Calculations on CrNiSi (Pnma, no. 62) with r2SCAN meta-GGA yield a modulus of rigidity (G) of 84 GPa and a Young's modulus (Y) of 213 GPa.